Relaxed structures from a DFT study of the gas-phase silylation InCl3 + Si2Cl6 → In(SiCl3)Cl2 + SiCl4

They can include metastable forms and fragments. Learned potentials proposed many of the starting structures.

The products' complex (9 Cl, 1 In and 2 Si atoms, singlet), relaxed in ωB97X-D3(BJ):
12
pbc="F F F"
In 1.228 1.063 -0.568
Cl -1.088 -0.067 -1.711
Cl 1.197 2.734 -2.175
Cl 2.582 -0.715 -1.178
Cl -1.675 1.298 1.789
Si 0.348 1.549 1.739
Cl 1.184 0.353 3.158
Cl 0.766 3.482 2.212
Si -1.115 -1.994 -0.986
Cl -0.163 -3.181 -2.285
Cl -0.219 -1.999 0.812
Cl -3.044 -2.524 -0.808

The reactants' complex (9 Cl, 1 In and 2 Si atoms, singlet), relaxed in ωB97X-D3(BJ):
12
pbc="F F F"
In -0.238 2.688 0.537
Cl 1.667 3.762 -0.162
Cl -1.249 3.3 2.506
Cl -1.494 1.568 -1.045
Cl -2.275 -1.395 0.845
Si -0.865 -1.981 -0.476
Cl -1.459 -1.72 -2.385
Cl -0.47 -3.948 -0.178
Si 1.132 -0.838 -0.079
Cl 1.793 0.252 -1.634
Cl 0.891 0.445 1.557
Cl 2.566 -2.132 0.515
